{"formula": "monoclinic AcLaTl₂Se₄", "sg": "P2/m", "xc": "LAK", "directionally averaged hole effective mass (harmonic mean) [m_e]": 0.383}
{"formula": "cubic In₂MnCdF₆", "sg": "Fm3̄m", "case": "on the lattice of In2MnZnF6", "xc": "PBEsol", "maximum spin magnetic moment on a single atom [μ_B]": 4.166}
{"formula": "tetragonal RbIn₄I₅", "sg": "I4/m", "case": "+2.25% biaxial strain in the (001) plane, other dimensions held", "xc": "PET-OMAD-S (machine-learned potential)", "lowest q = 0 optical phonon frequency ν_opt (minus sign if imaginary) [cm^-1]": 12.14}
{"formula": "tetragonal MgMnO₂", "sg": "P4/mmm", "xc": "HSE06", "remark": "not the ground state", "calculated bandgap [eV]": 1.63}